Calculated properties

r2SCAN+rVV10 gives InAl3N2PAs (space group Pmm2, orthorhombic) (remark: doubtful: it includes the strain energy of another functional's geometry) an enthalpy of mixing ΔH_mix from the Pmm2 end members In4N2PAs and Al4N2PAs of -6.049 meV atom⁻¹.